First-principles data

amorphous InGaZnO4, In atom (neighbours O at 2.12, 2.15, 2.17, 2.17 and 2.31 Å; nearest metal Zn at 3.09 Å; 4.99 Å from the defect) at an O vacancy (charge +1; the missing O was bonded to 2 In and 1 Ga; nearest metals Ga at 1.9 Å, In at 2.1 Å, In at 3.0 Å, Ga at 3.7 Å and Ga at 3.7 Å)
functional: r2SCAN
remark: a learned potential made the glass; it may ionize in a larger cell; this form is never the stable one in HSE06
s-projected atomic spin population (PAW sphere): 0.007 electrons
p-electron spin moment of the atom within its PAW sphere: 0.001 electrons
atomic d spin population ρ_d within the PAW radius: 0.001 electrons